Computed values

HfZrTa2Se8 [P2/m], biaxially strained by +1.5% in the (001) plane
functional: rev-vdW-DF2
volume: 23.8 Å³ per atom

Zn3PAs [Cmme]
functional: DFT (PBEsol)
volume: 18.7 Å³ per atom